Computed values

ZrN (zirconium mononitride) in Fm-3m, cubic (stretched equally in all directions within (111), thickness unconstrained) was studied in r2SCAN (remark: past the first instability in r2SCAN), where its average in-plane true stress at 20% biaxial strain equals -1.33 GPa.